We ran DFT (r2SCAN) on Ba2Cu2SeSF2 (P4mm) and found that its rms thermal displacement of S atoms parallel to c at 298 K is 0.114 angstrom, its root-mean-square displacement of sulfur perpendicular to the c axis at 298 K is 0.110 angstrom, its rms thermal displacement of F atoms parallel to c at 298 K is 0.115 angstrom and its root-mean-square displacement of fluorine perpendicular to the c axis at 298 K is 0.106 angstrom. When hexagonal TlScS2 (P63/mmc) is calculated with DFT (r2SCAN), the rms thermal displacement of Tl atoms parallel to c at 298 K is 0.209 angstrom, the root-mean-square displacement of thallium perpendicular to the c axis at 298 K is 0.134 angstrom, the rms thermal displacement of Sc atoms parallel to c at 298 K is 0.098 angstrom, the root-mean-square displacement of scandium perpendicular to the c axis at 298 K is 0.087 angstrom, the rms thermal displacement of S atoms parallel to c at 298 K is 0.094 angstrom and the root-mean-square displacement of sulfur perpendicular to the c axis at 298 K is 0.091 angstrom.